Measurements on Al2O3 (phase not stated) find a mean surface energy of 0.905 J/m² (face). The (100) surface of θ-Al2O3 (C2/m) (5.8 Å film) was studied in DFT-LDA (remark: doubtful: it includes the strain energy of another functional's geometry), where its surface energy equals 1.16 J/m2. Within r2SCAN meta-GGA, the (010) facet of Ir3Rh (C2/m) (6.8 Å thin film) (remark: doubtful: it includes the strain energy of another functional's geometry) is found to have a surface energy of 3.02 J/m2. A neutral vacant Th site (site 1 of 2) in HfTh3Pd12 (P-3m1) (supercell size: 32 atoms) was studied in r2SCAN meta-GGA, where its density of states within about 0.4 eV of the Fermi level equals 0.262 states/eV per atom. Experimentally, V2O3 (R-3c) has an ordered moment of 1.2 μB (for V). Within PBE+D2, karelianite (V2O3) is found to have a largest spin moment on one atom of 0.820 μB. Within DFT (PBEsol), KLuF4 (R-3m) (remark: without LO-TO splitting) is found to have a highest zone-center phonon of 466 cm-1. Within r²SCAN+rVV10, a free-standing 2D crystal of Bi2Sb2SeTe5 (C2/m) (1 ML) is found to have an electron affinity of 4.44 eV. Within DFT (PBEsol), neutral interstitial C in MoIr (R-3m) (supercell size: 32 atoms) is found to have a density of states within about 0.4 eV of the Fermi level of 0.824 states/eV per atom. The (11-20) facet of InAlO3 (R3c) (10.2 Å thin film) was studied in SevenNet-l3i5 (machine-learned potential), where its surface energy equals 1.19 J/m2. Within PBE0, the (001) surface of FeSiO3 (C2/c) (7.5 Å film) is found to have a largest spin moment on one atom of 3.505 μB. A free-standing 2D crystal of BN was studied in DFT-LDA, where its mean in-plane Young's modulus of the sheet equals 282.4 N/m. Within RPBE, K3NaSe2 (P-4m2) is found to have an electron effective mass of 0.32 m_e. The (010) facet of CrVP2 (Imm2) (4.7 Å thin film) was studied in DFT (PBE) (remark: doubtful), where its mean distance to the nearest neighbour equals 2.294 Å, its distance between the film's outermost nuclei equals 3.440 Å and its shortest distance between two atoms equals 2.222 Å.